First-principles data

HSE06 without spin-orbit coupling, over all directions gives barium metatantalate (Pbam, orthorhombic) (carriers: electrons) an electron band mass of 1.52 m_e.